DFT results

WVNbTi [F4̄3m, #216], pressurized to 6 GPa / HSEsol+SOC (remark: without LO-TO splitting) / highest zone-center phonon frequency: 250 cm⁻¹
monoclinic hafnia [P2₁/c, #14], +1% uniaxial deformation along [001] / DFT (PBEsol) / energy relative to the unstrained cell: 0.635 meV/atom / uniaxial stress, positive in tension: 2.159 GPa
Y3Zn2Al [P4/mmm] / GAM / lowest optical phonon at the zone centre (negative if imaginary): 100.4 cm⁻¹
ordered NaHgTe₀.₇₅Se₀.₂₅ [Cm, #8] / r2SCAN meta-GGA / formation energy: -0.6 eV per atom
Al₃NiCoRu [P4mm, #99], ε_biax = -1% in the (001) plane / MS-B86bl / density of states within about 0.2 eV of the Fermi level: 0.341 states/eV per atom / energy relative to the unstrained cell: 2.716 meV/atom / mean in-plane stress, positive in tension: -3.569 GPa
Al₅CoY [P4/mmm, #123] / r2SCAN meta-GGA / lattice constant a: 4.181 Å / lattice constant c: 6.829 Å / density: 3.933 g/cm³ / mean distance to the nearest neighbour: 2.596 Å / shortest distance from Al to its first shell of neighbours: 2.451 Å / longest distance from Al to its first shell of neighbours: 2.987 Å
Zr2AgGa [Pmm2] / DFT-LDA / volume: 18 Å³ per atom
AgPdPtSi [P4mm, #99] / PET-OMat-S (machine-learned potential) (remark: without LO-TO splitting) / highest zone-center phonon frequency: 329 cm⁻¹
MgSe₂ [I4/mcm, #140] / DFT (PBEsol) / volume: 20 Å³ per atom
TiAgCuFr₂Te₄ [C222, #21] / r2SCAN meta-GGA / lowest optical phonon at the zone centre (negative if imaginary): 27.27 cm⁻¹
Al₂GaB₂N₅ [Imm2, #44] / SCAN (remark: doubtful: it includes the strain energy of another functional's geometry) / formation energy: -1.1 eV per atom
δ-AuSn [P63/mmc], -2.4% biaxial strain in the (0001) plane / r2SCAN meta-GGA (remark: doubtful) / energy relative to the unstrained cell: 13.71 meV/atom
FeAl (iron monoaluminide) [Imma, #74], ε_biax = +2% in the (001) plane / r2SCAN meta-GGA / lattice constant a: 3.197 Å / lattice constant b: 4.092 Å / lattice constant c: 8.001 Å / density: 5.256 g/cm³ / mean distance to the nearest neighbour: 2.489 Å / shortest distance from Fe to its first shell of neighbours: 2.405 Å [experiment: unstrained FeAl (Pm-3m): density 5.56 g/cm³]
rock-salt ZrN [Fm-3m] / DFT (PBEsol) / resistivity at 300 K: 11 μΩ cm [experiment: resistivity 13.6 μΩ cm (rock-salt, bulk, approximate)]
CuPdSr₂P₂ [P6̄m2, #187] / DFT (PBEsol) / density: 5.419 g/cm³ / mean distance to the nearest neighbour: 2.634 Å / lattice constant a: 4.077 Å / lattice constant c: 8.666 Å / mean distance from the Sr site to its 12 nearest neighbours: 3.199 Å
Zr₃S₂Se₄ [P3m1, #156], cell parameters taken from Ti₃S₂Se₄ / r²SCAN+D3(BJ) / density of states within about 0.2 eV of the Fermi level: 0.116 states/eV per atom